Crystal  Space group  Theory  Mean plasma frequency [eV]
PbNi$_{2}$InO$_{6}$ (lead nickel indium oxide)  R3  r²SCAN, from the Fermi surface  2.10
Sc$_{3}$NiC$_{4}$ (scandium nickel carbide)  Immm  r²SCAN, from the Fermi surface  2.63
hexagonal Co$_{2}$Ge  P6$_{3}$/mmc  r²SCAN, from the Fermi surface  2.68
L10 MnRh  P4/mmm  r²SCAN, from the Fermi surface  4.22
CaPt3Ge  P4/nmm  r²SCAN+rVV10, from the Fermi surface  3.11
Hf-Ni-Au compound HfNiAu  I4mm  r²SCAN, from the Fermi surface  4.40
Ga-Sn-Bi compound Ga$_{2}$SnBi$_{2}$  I4/mmm  r²SCAN+rVV10, from the Fermi surface  7.65
1T-SiTe$_{2}$  -  r²SCAN+D4, from the Fermi surface  3.37
Nb$_{3}$C (niobium carbide)  P6$_{3}$22  r²SCAN, from the Fermi surface  3.47
TiTaSe  P4/nmm  r²SCAN+rVV10, from the Fermi surface  3.68
Ti$_{5}$Ga$_{3}$B (titanium gallium boride)  P6$_{3}$/mcm  r²SCAN, from the Fermi surface  1.86
Sr$_{5}$Ge$_{3}$ (strontium germanide)  I4/mcm  r²SCAN, from the Fermi surface  1.17